According to PW91, Sr2HfZrO6(100) in No. 87 (8.6-Å-thick slab) (remark: doubtful: it includes the strain energy of another functional's geometry) has a surface energy of 1.26 J/m2.

According to SevenNet-0 (machine-learned potential), NiPt in No. 166 has a volume of 13.5 Å³/atom.